We ran r²SCAN + transition-state theory with a kT/h prefactor on missing O atom near the interface of an Al2O3 film on Si(001) (0.2 Å into the amorphous Al2O3 from interface 1, the upper (001) face of Si against Al2O3, total charge 0, reaction: among the atoms of the O vacancy + H2, a step that breaks Si-Si, Al-O, O-Al, O-Al and H-H and forms Si-H, Si-H, Si-H and Al-H) (remark: one path at one site in one model; a more direct path may be much lower; not checked against measurements) and found that its order of magnitude, log10(k/s⁻¹), of the forward rate with zero-point vibrational energy correction at 125 °C is -8.5, its order of magnitude, log10(k/s⁻¹), of the forward rate with zero-point vibrational energy correction at 400 °C is 0.5, its log10(k_rev/s⁻¹) with zero-point energy correction at 125 °C is -1.1 and its log10(k_rev/s⁻¹) with zero-point energy correction at 400 °C is 4.9.
When an As dangling bond (backed by one As, one Ga and one In) near the interface of Al2O3 on As-terminated In0.5Ga0.5As(001) (1.4 Å into the In0.5Ga0.5As from interface 2, the lower As-terminated (001) face of In0.5Ga0.5As against Al2O3, total charge 0, reaction: As-H → bare As + H on a nearby anion) is calculated with HISS + transition-state theory with a kT/h prefactor (remark: one path at one site in one model; not checked against measurements), the order of magnitude, log10(k/s⁻¹), of the forward rate with zero-point vibrational energy correction at 125 °C is 4.1 and the order of magnitude, log10(k/s⁻¹), of the forward rate with zero-point vibrational energy correction at 400 °C is 7.9.
We ran LC-ωPBE + transition-state theory with a kT/h prefactor on a germanium dangling bond back-bonded to three germanium atoms near the interface of GeO2 with Ge(001) (1.5 Å into the Ge from interface 2, total charge 0, reaction: Ge• + H2 → Ge-H + H) (remark: one path at one site in one model; the released atom ends up bonded, not free; the reactants have a lower arrangement; not checked against measurements) and found that its order of magnitude, log10(k/s⁻¹), of the forward rate with zero-point vibrational energy correction at 125 °C is 0.3 and its order of magnitude, log10(k/s⁻¹), of the forward rate with zero-point vibrational energy correction at 400 °C is 5.7.
When a regular O atom near the interface of amorphous Al2O3 on β-Ga2O3(-201) (1.0 Å into the amorphous Al2O3 from interface 2, total charge +1, reaction: O-H → H on another O, sought towards the channel's middle) is calculated with HISS + transition-state theory with a kT/h prefactor (remark: one path at one site in one model; not checked against measurements), the order of magnitude, log10(k/s⁻¹), of the forward rate with zero-point vibrational energy correction at 125 °C is 3.5, the order of magnitude, log10(k/s⁻¹), of the forward rate with zero-point vibrational energy correction at 400 °C is 7.6, the log10(k_rev/s⁻¹) with zero-point energy correction at 125 °C is 6.9 and the log10(k_rev/s⁻¹) with zero-point energy correction at 400 °C is 9.6.